{"formula": "(100)-oriented orthorhombic Sc₂InN₃ surface", "sg": "No. 59", "case": "9.6 Å thick layer", "xc": "HSE12", "theoretical min. direct gap [eV]": 1.257}
{"formula": "(100)-oriented orthorhombic Cd₂STe surface", "sg": "No. 31", "case": "8.7 Å thick layer", "xc": "HSE", "theoretical min. direct gap [eV]": 2.396}